Simulation summary

In₂Au₃Sb₅ (No. 160), (112̄0) surface, 6.7 Å thick film by PET-OMat-S (machine-learned potential) => surface energy per unit area 0.22 J m⁻²
HfSnO4 (P21/m), (010) surface, 3.4 Å film by DFT (PBE) (remark: doubtful: it includes the strain energy of another functional's geometry) => surface energy per unit area 0.90 J m⁻²
TaRu₂Al (No. 123), (110) surface, 4.4 Å thick film by PET-OMAD-S (machine-learned potential) => surface energy per unit area 2.46 J m⁻²
TiNiSi-type MnCoSi, (010) surface, 5.4 Å thick film by DFT (PBEsol) => surface energy per unit area 2.73 J m⁻²